First-principles data

amorphous ternary oxide containing indium and gallium in a mole ratio of 1 to 5, O atom (bonded to 3 Ga at 1.81 to 2.00 Å), pristine, quenched model 7 / r²SCAN (remark: such values missed their lab check; a learned potential made the glass) / ¹⁷O quadrupolar coupling constant C_Q 5.05 MHz / EFG tensor asymmetry 0.26
amorphous ternary oxide containing gallium and zinc in a mole ratio of 1 to 1, O atom (bonded to 2 Ga and 1 Zn; 1.81 Å from the defect) at an O vacancy holding two H (charge +2; as one H on metal and a hydroxyl; the missing O was bonded to 2 Ga and 1 Zn; nearest metals Ga at 1.8 Å, Zn at 2.2 Å, Ga at 2.9 Å, Zn at 3.1 Å and Ga at 3.2 Å) / HSE06 on r²SCAN geometries (remark: such values missed their lab check; a learned potential made the glass) / ¹⁷O quadrupolar coupling constant C_Q 4.92 MHz
amorphous Ga-Zn oxide (Ga:Zn = 5:1), O atom (bonded to 3 Ga at 1.87 to 1.94 Å), defect-free, quenched sample 4 / r²SCAN (remark: such values missed their lab check; a learned potential made the glass) / ¹⁷O quadrupolar coupling constant C_Q 5.27 MHz / EFG tensor asymmetry 0.53
amorphous oxide with a metal composition of In:Ga:Zn = 3:2:1, O atom (bonded to 3 In and 1 Ga; 2.91 Å from the defect) at an O vacancy (charge 0; the missing O was bonded to 3 In and 1 Ga; nearest metals Ga at 1.6 Å, In at 2.0 Å, In at 2.6 Å, In at 2.6 Å and In at 3.6 Å) / HSE06 on r²SCAN geometries (remark: such values missed their lab check; a learned potential made the glass) / ¹⁷O quadrupolar coupling constant C_Q 1.58 MHz
amorphous In-Ga oxide (In:Ga = 3:1), O atom (bonded to 2 In and 2 Ga; 3.68 Å from the defect) at an O vacancy (charge 0; the missing O was bonded to 4 In; nearest metals In at 1.7 Å, In at 2.2 Å, In at 2.4 Å, In at 2.8 Å and In at 3.3 Å) / HSE06 on r²SCAN geometries (remark: such values missed their lab check; a learned potential made the glass; it may ionize in a larger cell) / ¹⁷O quadrupolar coupling constant C_Q -2.51 MHz
non-crystalline Ga2O3, O atom (bonded to 4 Ga; to 3 Ga without the defect; 3.95 Å from the defect) at interstitial H (charge +1; as a hydroxyl; nearest metals Ga at 2.3 Å, Ga at 2.4 Å, Ga at 2.4 Å, Ga at 2.5 Å and Ga at 2.9 Å) / r²SCAN (remark: such values missed their lab check; a learned potential made the glass) / ¹⁷O quadrupolar coupling constant C_Q 1.89 MHz / EFG tensor asymmetry 0.49
amorphous ternary oxide containing indium and gallium in a mole ratio of 1 to 2, O atom (bonded to 1 In and 2 Ga; 3.15 Å from the defect) at an O vacancy (charge +2; the missing O was bonded to 1 In and 2 Ga; nearest metals In at 2.1 Å, Ga at 2.2 Å, Ga at 2.4 Å, Ga at 3.0 Å and Ga at 3.7 Å) / LAK on r²SCAN geometries (remark: such values missed their lab check; a learned potential made the glass; includes a lasting rearrangement of the glass) / ¹⁷O quadrupolar coupling constant C_Q 4.58 MHz
amorphous oxide with a metal composition of In:Ga:Zn = 2:3:1, O atom (bonded to 1 In and 2 Ga; 2.42 Å from the defect) at an O vacancy (charge 0; the missing O was bonded to 2 In and 1 Ga; nearest metals Ga at 1.5 Å, In at 1.7 Å, In at 2.5 Å, Ga at 2.8 Å and Zn at 3.1 Å) / HSE06 on r²SCAN geometries (remark: such values missed their lab check; a learned potential made the glass) / ¹⁷O quadrupolar coupling constant C_Q 5.98 MHz
amorphous ternary oxide containing gallium and zinc in a mole ratio of 2 to 1, O atom (bonded to 1 Ga and 2 Zn; 3.98 Å from the defect) at an O vacancy holding two H (charge +2; as one H on metal and a hydroxyl; the missing O was bonded to 2 Ga and 2 Zn; nearest metals Ga at 1.9 Å, Zn at 1.9 Å, Ga at 2.4 Å, Zn at 2.5 Å and Zn at 3.3 Å) / HSE06 on r²SCAN geometries (remark: such values missed their lab check; a learned potential made the glass) / ¹⁷O quadrupolar coupling constant C_Q -3.48 MHz
amorphous In-Zn oxide (In:Zn = 1:2), O atom (bonded to 2 In and 2 Zn; 3.00 Å from the defect) at an O vacancy (charge 0; the missing O was bonded to 2 In and 2 Zn; nearest metals In at 1.5 Å, Zn at 1.9 Å, Zn at 2.4 Å, In at 2.5 Å and Zn at 2.9 Å) / HSE06 on r²SCAN geometries (remark: such values missed their lab check; a learned potential made the glass; includes a lasting rearrangement of the glass) / ¹⁷O quadrupolar coupling constant C_Q -2.65 MHz
amorphous ternary oxide containing indium and gallium in a mole ratio of 2 to 1, O atom (bonded to 3 Ga; 3.96 Å from the defect) at interstitial H (charge -1; as H on metal; nearest metals Ga at 1.6 Å, In at 2.5 Å, In at 2.8 Å, In at 3.0 Å and Ga at 3.2 Å) / r²SCAN (remark: such values missed their lab check; a learned potential made the glass; usually not the lowest form at this charge) / ¹⁷O quadrupolar coupling constant C_Q 5.32 MHz / EFG tensor asymmetry 0.34
amorphous oxide with a metal composition of In:Ga:Zn = 1:4:1, O atom (of a hydroxyl; neighbours Ga at 1.97 Å (which has 5 O), Ga at 2.08 Å (5 O), Ga at 2.11 Å (5 O); H at 0.990 Å; 0.99 Å from the defect) at interstitial H (charge -1; as a hydroxyl; nearest metals Ga at 2.3 Å, Ga at 2.5 Å, Ga at 2.5 Å, Ga at 2.6 Å and Ga at 2.7 Å) / LAK on r²SCAN geometries (remark: such values missed their lab check; a learned potential made the glass; it may ionize in a larger cell; metals trap two of the electrons, and in HSE06 such forms are almost never as stable as charge +1) / ¹⁷O quadrupolar coupling constant C_Q -4.58 MHz / EFG tensor asymmetry 0.76